Computed values

cubic barium stannate [#221], (110)-oriented surface, Pm-3m perovskite, slab thickness 17.5 Å, stepped cut, 5.84 × 8.27 Å lateral supercell, Ba lying 0.99 Å under the outermost atom | r2SCAN meta-GGA (remark: may depend on the slab's thickness) | net Bader charge 1.59 e | d_min(Ba-O) 2.619 Å
cubic barium zirconate [#221], (110)-oriented surface, Pm-3m perovskite, slab thickness 17.8 Å, stepped cut, 5.95 × 8.41 Å lateral supercell, Ba lying 0.97 Å under the outermost atom | r2SCAN meta-GGA | net Bader charge 1.57 e | d_min(Ba-O) 2.612 Å
cubic zinc telluride [#216], (111)-oriented surface, 21.2 Å slab with stepped termination, surface cell a = 8.65 Å, b = 8.65 Å, γ = 60°, one of its two surfaces, Te site at depth 0.03 Å from the outermost atom | r2SCAN meta-GGA (remark: may depend on the slab's thickness) | net Bader charge -0.51 e | d_min(Te-Zn) 2.542 Å
cubic scandium nitride [#225], (110)-oriented surface, Sc atom 0.02 Å beneath the outermost atom of a slab with a stepped cut, thickness 15.9 Å, in-plane cell 4.50 Å × 6.36 Å | r2SCAN meta-GGA | net Bader charge 1.82 e | d_min(Sc-N) 2.073 Å
InSb [F-43m], (111) surface, 18.9 Å slab, with a stepped cut in a cell of 9.27 × 9.27 Å at 60°, on one of the slab's two faces, for the Sb atom 0.03 Å below the outermost atom | r2SCAN meta-GGA (remark: may depend on the slab's thickness) | net Bader charge -0.36 e | d_min(Sb-In) 2.799 Å
Al2O3 [R-3c], (10-11) surface, corundum-type structure, 15.7 Å slab, with a stepped cut in a cell of 5.13 × 8.46 Å at 95°, for the outermost O atom | r2SCAN meta-GGA | net Bader charge -1.63 e | d_min(O-Al) 1.689 Å
cubic aluminum antimonide [#216], (111)-oriented surface, 21.4 Å slab with stepped termination, surface cell a = 8.73 Å, b = 8.73 Å, γ = 60°, one of its two surfaces, Al site at depth 0.03 Å from the outermost atom | r2SCAN meta-GGA (remark: the clean faces are a reconstruction, which may need heat to form; may depend on the slab's thickness) | net Bader charge 1.52 e | d_min(Al-Sb) 2.616 Å